Cs2KRbS2 (cesium potassium rubidium sulfide) (P-4m2, tetragonal) was studied in PBEsol+D3(BJ), where its formation energy per atom equals -1.2 eV per atom. Ba4AsP11 (P1, triclinic) was studied in r²SCAN (remark: without LO-TO splitting), where its highest phonon wavenumber at q = 0 (without LO–TO splitting) equals 460 cm-1. Within GGA-PBEsol, Li2CdCl2Br2 (Cmmm, orthorhombic) is found to have a wavenumber of the lowest-lying optical phonon at the Brillouin zone centre (negative if imaginary) of 60.12 cm-1, an average high-frequency dielectric constant of 3.615 and a zero-frequency electronic refractive index (directional average) of 1.901. Within SCAN+rVV10, L12 Pt3In (Pm-3m, cubic) (+2.25% uniaxial strain along [111], other dimensions held) is found to have a calculated VBM–CBM gap of 0.0 eV. Experiment gives unstrained Pt3In (Cu3Au type, Pm-3m) a band gap of 0 eV (a metal, no gap). Within SevenNet-l3i5+D3(BJ) (machine-learned potential), Cu2HgTiSSe3 (Cm, monoclinic) (+3% shear strain between [001] and [010]) (remark: without LO-TO splitting) is found to have a highest phonon wavenumber at q = 0 (without LO–TO splitting) of 411 cm-1. Within HSE, the Y-Au-Al compound Y2Au2Al (Cmmm, orthorhombic) is found to have a volume of 23 Å^3/atom. Ba3MgO (Pm-3m) (+2% biaxial strain in the (001) plane) was studied in GGA-PBEsol, where its DOS within ~0.2 eV of EF equals 0.966 states/eV per atom, its energy relative to the unstrained structure equals 1.926 meV/atom and its mean in-plane stress (negative in compression) equals 0.507 GPa. TiSiC2 (R3m, rhombohedral) was studied in SOGGA, where its elastic stiffness c13 equals 105.0 GPa, its elastic stiffness c33 equals 374.7 GPa, its elastic stiffness c44 equals 19.28 GPa and its Poisson's ratio νH in the Hill approximation equals 0.360. Within PBE0, PbHg2S3 (Cc) (remark: doubtful: it relaxed to a cell whose proportions differ from the given one's by over 8%) is found to have a calculated VBM–CBM gap of 2.6 eV. Within MACE-MPA-0 (machine-learned potential), CrC2 (P6/mmm) (remark: not the ground state) is found to have a formation energy per atom of 0.9 eV per atom. Within LDA, sinoite (disilicon dinitride oxide) (-0.8% biaxial strain in the (100) plane) is found to have a calculated VBM–CBM gap of 5.1 eV. TiPd5P (titanium palladium phosphide) (P4/mmm, tetragonal) was studied in GGA-PBEsol, where its wavenumber of the lowest-lying optical phonon at the Brillouin zone centre (negative if imaginary) equals 100.4 cm-1. Tl3VSe2S2 (Fmm2, orthorhombic) was studied in PET-OMat-S (machine-learned potential), where its mixing energy relative to Tl3VS4 and Tl3VSe4 in the I-43m structure equals -3.690 meV/atom. the Fe-Ir compound FeIr3 (R-3m, rhombohedral) was studied in TM, where its magnetization M equals 0.8 Bohr magnetons per atom. B5P2AsBi2 (C2, monoclinic) (at 10 GPa) was studied in LDA, where its volume equals 14 Å^3/atom. the La-Y-Co compound LaYCo (Immm, orthorhombic) (at 8 GPa) was studied in HSE, where its volume equals 23 Å^3/atom. Ti2CuGe (titanium copper germanide) (P4/mmm, tetragonal) (+1% biaxial strain in the (001) plane, other dimensions held) was studied in r2SCAN+rVV10+SOC, where its calculated VBM–CBM gap equals 0.0 eV. Within r²SCAN, the Ta-Pd compound TaPd5 (P2/m, monoclinic) is found to have a volume of 15 Å^3/atom. Within MACE-MPA-0 (machine-learned potential), the Rh-Ni-Au compound Rh4NiAu (P4/mmm, tetragonal) (remark: without LO-TO splitting) is found to have a highest phonon wavenumber at q = 0 (without LO–TO splitting) of 214 cm-1. Within GGA-PBEsol, MgZnSSe (R3m, rhombohedral) (-1.5% biaxial strain in the (10-10) plane) is found to have a wavenumber of the lowest-lying optical phonon at the Brillouin zone centre (negative if imaginary) of 35.91 cm-1, an average high-frequency dielectric constant of 5.574 and a zero-frequency electronic refractive index (directional average) of 2.361. Within HSE, CoIn4 (I4/mmm) (remark: doubtful: a missing or small moment may come from starting with too little spin, or none) is found to have a formation energy per atom of 0.2 eV per atom. CsTlInNbTe4 (I222, orthorhombic) was studied in GGA-PBEsol, where its calculated VBM–CBM gap equals 1.0 eV. Within GGA-PBEsol, HfPdSi (hafnium palladium silicide) (Pnma, orthorhombic) is found to have a B0 of 186 GPa. La2Al3Ge (lanthanum aluminum germanide) (Pmm2, orthorhombic) was studied in r2SCAN+D3(BJ) (remark: doubtful), where its DOS within ~0.2 eV of EF equals 0.342 states/eV per atom.